First-principles data

crystal & space group & case & functional & remark & result \\
\hline
In$_{2}$GaAl$_{3}$N$_{6}$ & Cm & ε$_{biax}$ = +0.75% in the (001) plane & PBE+D3 & - & mean electron effective mass 0.18 electron masses \\
Al2NP & R3m & - & LAK & doubtful: the gap is so narrow that the bands may be crossed or inverted & calculated band gap 0.12 eV \\
spinel Sn3N4 & Fd-3m & - & PBEsol & - & energy relative to the P63/m structure -148.1 meV/atom \\
SrCeO$_{3}$ & P3m1 & - & PBE & - & lowest optical phonon at the zone centre (negative if imaginary) 107.2 cm⁻¹; mean electronic relative permittivity 5.718; long-wavelength refractive index (mean over directions) 2.391 \\
W$_{3}$TaFe$_{8}$ & P3m1 & - & PBE & doubtful & volume 12.4 Å³ per atom \\
AuAg$_{2}$Sn$_{3}$ & Fmm2 & [100] axis strained uniaxially by -3% & PET-OMAD-S (machine-learned potential) & - & volume 21.0 Å³ per atom \\
Ga3AlN4 & Cm & - & LDA & - & formation energy -1.05 eV per atom \\
MoReSe$_{4}$ & P$\bar{6}$m2 & - & SCAN & doubtful: it includes the strain energy of another functional's geometry & formation energy -0.35 eV per atom \\